FeNbO4(0 1 0) surface (C2/m), top layer a half-occupied layer of FeNbO4, then FeNbO4, from the bulk band edges; DFT-HSE06; ionization energy 7.7 eV
Ba2CaMgAl2F14(0 0 1) surface (C2/c), top layer a half-occupied layer of Ca, then F, from the bulk band edges; DFT-r2SCAN; ionization energy 8.1 eV
CaSn2N2(0001) surface (R-3m), top layer Sn, then N, from the bulk band edges; DFT-HSE06; ionization energy 5.8 eV
PtS (P42/m), (101) surface, ending in Pt over 2 S, from the bulk band edges; DFT-HSE06; ionization energy 5.9 eV
ordered ZnSiSb0.5As1.5(1 1 -1) surface (C2), top layer ZnAs, then SiAs, from the bulk band edges; DFT-r2SCAN; ionization energy 5.0 eV
AlF3(1 0 0) surface (Pm-3m), top layer a half-occupied layer of F, then AlF2, from the bulk band edges; DFT-r2SCAN; ionization energy 12.1 eV
ZnN4H8Te (P21), (001) surface, ending in H over H (out of HTe), NH (out of N2H3), N, half a plane of H, NH2 (out of N2H3), H, Te (out of HTe) and Zn, from the bulk band edges; DFT-HSE06; ionization energy 4.7 eV
CuTaO3(1 1 0) surface (C2/m), top layer O, then O and Cu, from the bulk band edges; DFT-HSE06; ionization energy 6.7 eV
LaBiOS2 (P4/nmm), (001) surface, ending in S over Bi, from the bulk band edges; r²SCAN+rVV10; ionization energy 5.3 eV
Ho3PON4(1 0 1) surface (I4/mcm), top layer a half-occupied layer of ON2, then Ho, N, HoP, N, Ho, ON2 and Ho, from the bulk band edges; DFT-r2SCAN (remark: 4f levels left out); ionization energy 4.7 eV
Ba3NbP3O(0 0 1) surface (Pnma), top layer Ba3P, then 2 P, from the bulk band edges; r²SCAN+rVV10; ionization energy 3.3 eV
ordered SrSn0.5Ge0.5Te2(1 1 1) surface (P2/m), top layer Sr2SnGeTe4, then Sr2SnGeTe4, from the bulk band edges; DFT-HSE06; ionization energy 4.4 eV
Rb2PtS2(0 1 0) surface (Immm), top layer S, then Rb2Pt, from the bulk band edges; r²SCAN+rVV10; ionization energy 4.6 eV
ordered AgIn0.5Al0.5Te2(1 1 0) surface (I-4), top layer AgAlTe2, then Te, from the bulk band edges; DFT-HSE06; ionization energy 5.6 eV
SrLaAgTe3(0 1 1) surface (Cmcm), top layer Ag, then Te, from the bulk band edges; r²SCAN+rVV10; ionization energy 5.6 eV
SrSnS3(1 0 0) surface (Pnma), top layer S, then Sr, from the bulk band edges; DFT-r2SCAN; ionization energy 6.1 eV